Q: What does r²SCAN+rVV10 give for a Cu1 In3 P2 S2(001) slab in P-4m2, no. 115?
A: The surface formation energy is 0.42 J/m².

Task: estimate the r²SCAN result for a Mn2 Pd3(010) slab in Cmcm, no. 63.
Answer: surface formation energy 1.74 J/m²

Q: What does r²SCAN give for an Al1 W2(100) slab in P4_2/mnm, no. 136?
A: The surface formation energy is 2.85 J/m².

Task: estimate the r²SCAN result for the (100) surface of cotunnite-type SrH2 in Pnma.
Answer: surface formation energy 0.53 J/m²

Task: estimate the r²SCAN result for a Mn1 Pd3 Zn12(114) slab in P4/mmm, no. 123.
Answer: surface formation energy 1.03 J/m²

Task: estimate the r²SCAN result for a Ru5 Si4 Zn1(10-17) slab in R-3m, no. 166.
Answer: surface formation energy 2.20 J/m²

Q: What does r²SCAN give for an orthorhombic CaNbO3(210) slab?
A: The surface formation energy is 1.41 J/m².

Task: estimate the r²SCAN result for a (110)-oriented surface of Na3AsS4 (sodium tetrathioarsenate) in I-43m, no. 217.
Answer: surface formation energy 0.32 J/m²

Task: estimate the r²SCAN result for a S5 Sn1 Sr2(101) slab in P2_12_12, no. 18.
Answer: surface formation energy 0.58 J/m²

Q: What does r²SCAN give for a N2 Y3(01-15) slab in R-3m, no. 166?
A: The surface formation energy is 1.05 J/m².

Q: What does r²SCAN give for a Cu1 Na1 Se2(110) slab in Cccm, no. 66?
A: The surface formation energy is 0.16 J/m².

Q: What does r²SCAN give for a Ba1 Pd2 Sb2(104) slab in P4/nmm, no. 129?
A: The surface formation energy is 0.72 J/m².

Task: estimate the r²SCAN+rVV10 result for an Al2 O5 V1(100) slab in Cmcm, no. 63.
Answer: surface formation energy 1.43 J/m²

Task: estimate the r²SCAN result for a Ba1 K2 Mn1 O8 V2(01-12) slab in P-3m1, no. 164.
Answer: surface formation energy 0.62 J/m²

Task: estimate the r²SCAN+rVV10 result for an Au1 Li1 Se2(10-1) slab in C2/m, no. 12.
Answer: surface formation energy 0.35 J/m²

Task: estimate the r²SCAN+rVV10 result for a cubic caesium potassium antimonide(111) slab.
Answer: surface formation energy 0.30 J/m²